Computed values

Within vdW-DF, Sc4In2O in No. 139 is found to have a near-Fermi-level density of states (DOS, window half-width ≈ 0.2 eV) of 0.597 states/eV per atom.
A (110) thin film of Fe4PtNi (approximately 8 Å thick, indexed in the unit cell of the ordered structure) was studied in HSEsol, where its near-Fermi-level density of states (DOS, window half-width ≈ 0.2 eV) equals 0.373 states/eV per atom, its near-E_F spin polarization equals -53.06 % and its highest spin moment of any atom equals 3.385 μ_B.
The (101) surface plane of Sr6Sb3O2 in No. 139 (d_slab = 14.6 Å) was studied in r²SCAN, where its near-Fermi-level density of states (DOS, window half-width ≈ 0.2 eV) equals 0.615 states/eV per atom.
Within HSE12, the (001) surface plane of RhGa4 in No. 114 (d_slab = 13.0 Å) is found to have a near-Fermi-level density of states (DOS, window half-width ≈ 0.2 eV) of 0.205 states/eV per atom.
The (110) surface plane of YSc8 in No. 139 (d_slab = 20.7 Å) was studied in r²SCAN, where its near-Fermi-level density of states (DOS, window half-width ≈ 0.2 eV) equals 2.146 states/eV per atom.
Within GGA-PBEsol, the (110) surface of NbIr5Ga4 in P4/mmm (4.2 Å film) is found to have a near-Fermi-level density of states (DOS, window half-width ≈ 0.2 eV) of 0.958 states/eV per atom.
Within r²SCAN, a (110) thin film of BaGa2Al4 (slab thickness of about 9 Å, indexed in the ordered cell, Ga atoms nearest the surface replaced with Ge) (remark: doubtful) is found to have a near-Fermi-level density of states (DOS, window half-width ≈ 0.2 eV) of 0.241 states/eV per atom.
ScPd6Ga2 in No. 12 was studied in GGA-PBEsol, where its near-Fermi-level density of states (DOS, window half-width ≈ 0.2 eV) equals 0.424 states/eV per atom, its Hill-averaged shear modulus G_H equals 30.96 GPa, its Hill-averaged Young's modulus equals 87.41 GPa, its ν (Hill average) equals 0.412, its longitudinal wave velocity of the polycrystalline aggregate equals 4.516 km s⁻¹ and its v_t (polycrystal) equals 1.748 km s⁻¹.
A (10-10) thin film of Sr6RhSb2 (slab thickness of about 8 Å, indexed in the ordered cell, Sr atoms nearest the surface replaced with Ba) was studied in r²SCAN, where its near-Fermi-level density of states (DOS, window half-width ≈ 0.2 eV) equals 0.606 states/eV per atom.
Within GGA-PBEsol, Ta3Mo in No. 74 is found to have a near-Fermi-level density of states (DOS, window half-width ≈ 0.2 eV) of 1.009 states/eV per atom.
An isolated sheet of IrSnSe4 in No. 12 (1-layer-thick film) was studied in r²SCAN+D3(BJ), where its near-Fermi-level density of states (DOS, window half-width ≈ 0.2 eV) equals 0.801 states/eV per atom.
Within r²SCAN, a (010) thin film of Ba2PtAuAl4 (slab thickness of about 8 Å, indexed in the ordered cell, Al atoms nearest the surface replaced with In) is found to have a near-Fermi-level density of states (DOS, window half-width ≈ 0.2 eV) of 0.693 states/eV per atom.
The (110) surface of HfMnIr2 in Fm-3m (4.4 Å film) was studied in r²SCAN+rVV10, where its near-Fermi-level density of states (DOS, window half-width ≈ 0.2 eV) equals 0.578 states/eV per atom, its near-E_F spin polarization equals 23.06 % and its highest spin moment of any atom equals 4.184 μ_B.
Within r²SCAN, the (100) surface plane of YNiGe3 in No. 65 (d_slab = 4.0 Å) (remark: doubtful) is found to have a near-Fermi-level density of states (DOS, window half-width ≈ 0.2 eV) of 0.560 states/eV per atom.
Within GGA-PBEsol, the (100) surface of Rh2Pt in I4/mmm (6.8 Å film) is found to have a near-Fermi-level density of states (DOS, window half-width ≈ 0.2 eV) of 1.816 states/eV per atom.
Within LDA, the (10-10) surface plane of Be2Ru in No. 194 (d_slab = 7.5 Å) is found to have a near-Fermi-level density of states (DOS, window half-width ≈ 0.2 eV) of 0.736 states/eV per atom.